r2SCAN run on CuMg2IrO6 (R3) finished: net magnetic moment = 0.00 μB per atom